First-principles data

crystal & case & functional & remark & reactant adsorption energy (negative if bound) [eV] & E$_{rxn}$ (non-interacting reactants to non-interacting products) [eV] & energy of the adsorbed products relative to the separated reactants, prior to desorption [eV] & desorption energy of the gaseous byproduct [eV] \\
\hline
low-cristobalite SiO$_2$(101) carrying 4.9 single (Q³) SiOH groups per 100 Å² & reaction O-TiBr3* + H2O → O-TiBr2(OH)* + HBr (co-reactant's ligand exchange; following O-H* + TiBr4 → O-TiBr3* + HBr; the grafted Ti is bonded to one O of the surface), A$_{cell}$ = 1.63 nm² & rev-vdW-DF2//r²SCAN+rVV10 & not checked against measurements & -0.90 & 0.05 & -0.33 & 0.38 \\